Computed values

nickel monogermanide [Pnma], glide by [010] on the (001) slip plane, between atomic planes 1.00 Å apart, axes b < a < c; r2SCAN (remark: not checked against measurements); unstable stacking fault energy γ_usf with relaxation only normal to the slip plane: 1592 mJ/m²; u_max/u_slip on the γ-line, with relaxation only perpendicular to the slip plane: 0.5; theoretical shear strength from the maximum slope of the γ-surface slip path, with relaxation only perpendicular to the slip plane: 16.04 GPa
indium monophosphide [F-43m], slip by 1/2[1-10] on the (111) plane, in the shuffle set, under 2% compressive biaxial strain in the plane; PBEsol on r2SCAN geometries (remark: not checked against measurements); unstable stacking fault energy γ_usf with relaxation only normal to the slip plane: 834 mJ/m²
IrAl [Pm-3m], slip by 1/2[1-11] on the (110) plane, under 2% tensile biaxial strain in the plane; LDA on r2SCAN geometries (remark: not checked against measurements; the energy rises all the way to the end); unstable stacking fault energy γ_usf with relaxation only normal to the slip plane: 1588 mJ/m²
carborundum [F-43m], slip by 1/6[11-2] on the (111) plane, in the glide set, with 2×10²⁰ free electrons per cm³; LDA on r2SCAN geometries (remark: not checked against measurements); unstable stacking fault energy γ_usf with relaxation only normal to the slip plane: 3017 mJ/m²; generalized stacking fault energy (GSFE) at the end of the slip path, relaxed only normal to the fault plane: 10.5 mJ/m²
TiAl [P4/mmm], slip by 1/2[1-10] on (111), under 3% compressive strain along the plane's normal, counting the work against that constant stress; RPBE on r2SCAN geometries (remark: not checked against measurements); unstable stacking fault energy γ_usf with relaxation only normal to the slip plane: 1058 mJ/m²
PbTe [Fm-3m], slip by 1/2[1-10] on (111); r2SCAN (remark: not checked against measurements; the crystal is soft or unstable, so it depends on the cell's height); unstable stacking fault energy γ_usf with relaxation only normal to the slip plane: 409 mJ/m²; u_max/u_slip on the γ-line, with relaxation only perpendicular to the slip plane: 0.5; theoretical shear strength from the maximum slope of the γ-surface slip path, with relaxation only perpendicular to the slip plane: 3.02 GPa
nickel monosilicide [Pnma], glide by [100] on the (010) slip plane, between atomic planes 1.67 Å apart, axes b < a < c; RPBE on r2SCAN geometries (remark: not checked against measurements); unstable stacking fault energy γ_usf with relaxation only normal to the slip plane: 1579 mJ/m²
molybdenum monophosphide [P-6m2], slip by 1/3[11-20] on the (0001) plane; r2SCAN (remark: not checked against measurements); unstable stacking fault energy γ_usf with in-plane relaxation also allowed: 2279 mJ/m²; u_max/u_slip on the γ-line, relaxed both normal to the plane and sideways: 0.4
indium monoarsenide [F-43m], slip by 1/2[1-10] on the (111) plane, in the shuffle set, with 2×10²⁰ free holes per cm³; LDA on r2SCAN geometries (remark: not checked against measurements); unstable stacking fault energy γ_usf with relaxation only normal to the slip plane: 778 mJ/m²
aluminium antimonide [F-43m], slip by 1/6[11-2] on the (111) plane, in the glide set, under 2% tensile biaxial strain in the plane; PBEsol on r2SCAN geometries (remark: not checked against measurements); unstable stacking fault energy γ_usf with relaxation only normal to the slip plane: 1022 mJ/m²; generalized stacking fault energy (GSFE) at the end of the slip path, relaxed only normal to the fault plane: 31.3 mJ/m²
cadmium monosulfide [P6_3mc], slip by 1/3[-1-123] on the (11-22) plane, between atomic planes 1.34 Å apart; LDA on r2SCAN geometries (remark: not checked against measurements); unstable stacking fault energy γ_usf with relaxation only normal to the slip plane: 1067 mJ/m²
boron nitride [F-43m], slip by 1/6[11-2] on the (111) plane, in the glide set, under 3% tensile strain along the plane's normal, counting the work against that constant stress; LDA on r2SCAN geometries (remark: not checked against measurements); unstable stacking fault energy γ_usf with relaxation only normal to the slip plane: 3579 mJ/m²; generalized stacking fault energy (GSFE) at the end of the slip path, relaxed only normal to the fault plane: 91.8 mJ/m²